Calculated properties

Compound; Space group; Theory; Remark; Result
ZrTh2Sr3As6; C2/m; r²SCAN+rVV10; -; "average net Bader charge per Sr atom 1.42 e; average net Bader charge per Th atom 2.01 e; average net Bader charge per Zr atom 1.87 e; average net Bader charge per As atom -1.69 e"
ScYSe3; C2; r²SCAN+rVV10; -; "band gap pressure coefficient -74.4 meV/GPa; calculated hydrostatic deformation potential of the gap (dE_g/dlnV) 3.77 eV; calculated V(∂Eg^dir/∂V) 1.35 eV; bulk modulus B 50.6 GPa"
GaY3Si; Cmmm; r2SCAN meta-GGA; -; "absorptive part of the interband relative permittivity at 3 eV 8.9; absorptive part of the interband relative permittivity at 5 eV 9.0"
MnYCsCl6; P312; r²SCAN+U+rVV10; -; "basal-plane hole effective mass 10 m₀; hole effective mass along the c axis 17 m₀"
CoScB4; Pbam; r2SCAN meta-GGA; -; "average net Bader charge per Sc atom 1.69 e; average net Bader charge per Co atom 0.27 e; average net Bader charge per B atom -0.49 e"
iron(III) niobate; C2/m; r²SCAN+U; -; "Fe-site Vzz -1.47 ×10²¹ V/m²; ηQ(Fe) 0.73; Nb-site Vzz -1.89 ×10²¹ V/m²; ηQ(Nb) 0.75; magnitude of the Nb quadrupole coupling constant 14.6 MHz; frequency of the uppermost Nb NQR line 2.33 MHz"
ZnPd5Mn2; Pbam; r2SCAN meta-GGA; -; "resistivity–mean free path product along the worst axis 19.5 ×10⁻¹⁶ Ω m²; spin polarisation of the current 30 %"
Ba3Sr3In2Ga; P-62m; r2SCAN meta-GGA; metallic, and in good metals electrons carry most of the heat; "B/G 2.37; longitudinal sound velocity 2.65 km/s; S-wave velocity VS 1.38 km/s; mean sound velocity vm 1.54 km/s; Debye temp. 132 K; κ_min 0.25 W m-1 K-1"
Fe5(TeO3)6Cl2; P1; r²SCAN+U+rVV10; -; "second-order elastic constant C45 6.7 GPa; second-order elastic constant C46 2.0 GPa; second-order elastic constant C56 -7.1 GPa"
Au2PdV; P21/m; r2SCAN meta-GGA; -; "average net Bader charge per V atom 1.17 e; average net Bader charge per Pd atom -0.37 e; average net Bader charge per Au atom -0.40 e"
C7H13IO5; C2; r²SCAN+rVV10; -; "average net Bader charge per C atom 0.33 e; average net Bader charge per H atom 0.28 e; average net Bader charge per O atom -1.20 e; average net Bader charge per I atom 0.09 e"
Rb3PaNp2S6; C2/m; r²SCAN+rVV10; -; calculated band-gap energy 0.00 eV